Crystal	Space group	Case	Method	Remark	Lattice thermal conductivity at 300 K (with only the defect's mass change) [W/(m K)]	Lattice thermal conductivity at 300 K (with only the defect's force-constant change) [W/(m K)]
3C-SiC	F-43m	Ni on C's site, neutral, 1e20 defects/cm³	r²SCAN + T-matrix and Boltzmann transport	this method missed its lab check; may not be converged in the phonon mesh	268	152